{"compound": "Ca2Pd3AuSi4", "space_group": "P-4m2, no. 115", "method": "DFT-r2SCAN", "interband contribution to ε2 at 3 eV": 8.0, "interband contribution to ε2 at 5 eV": 6.5}
{"compound": "potassium Kurrol's salt (KPO3)", "space_group": "P21/c", "method": "DFT-r2SCAN", "r2SCAN band gap before spin-orbit correction [eV]": 5.89}
{"compound": "FeTcF6", "space_group": "P-1", "method": "DFT-HSE06", "calculated energy band gap [eV]": 2.21}
{"compound": "AcSAt", "space_group": "R-3m, no. 166", "method": "r2SCAN+rVV10 shifted to the HSE06 gap", "ordinary refractive index at 589 nm": 2.31, "index of refraction for c-polarized light (589 nm)": 2.28}